Computed values

Calculations on Au at the Al position in Pt₃Al in I4/mcm, tetragonal (1 in 8) with PET-MAD-S 1.6 (machine-learned potential) yield a substitution energy of 3.3 eV.